DFT results

According to DFT (r2SCAN), KBC<sub>4</sub>N<sub>4</sub> [I4<sub>1</sub>/a] has an electron eff. mass (ab plane) of 14 m0. According to r2SCAN+rVV10, La<sub>4</sub>Ni<sub>3</sub>Bi<sub>8</sub> [P-4m2] has a mean energy of the filled bismuth 6s states measured from the Fermi level of -10.83 eV, a Bi 6p orbital occupancy per atom of 3.4 and a mean energy of the filled bismuth 6p states measured from the Fermi level of -2.49 eV. According to DFT (r2SCAN), Ba<sub>4</sub>YBi<sub>3</sub>O<sub>12</sub> [Im-3m] has an ε<sub>2</sub> at 0.5 eV excluding the intraband (Drude) term of 3.9, an ε<sub>2</sub> at 0.75 eV excluding the intraband (Drude) term of 1.3, an ε<sub>2</sub> at 1 eV excluding the intraband (Drude) term of 0.59, an ε<sub>2</sub> at 1.25 eV excluding the intraband (Drude) term of 0.48, an ε<sub>2</sub> at 1.5 eV excluding the intraband (Drude) term of 0.85 and an ε<sub>2</sub> at 2 eV excluding the intraband (Drude) term of 1.8. At the DFT (r2SCAN) level, CsMoO<sub>2</sub>(PO<sub>4</sub>) [Fddd] shows a Mo NQCC (absolute value) of 4.17 MHz, a highest nuclear quadrupole resonance frequency of molybdenum of 1.16 MHz, an EFG tensor eigenvalue V<sub>zz</sub> for P of 2.46 ×10²¹ V/m² and a quadrupole asymmetry parameter for phosphorus of 0.88.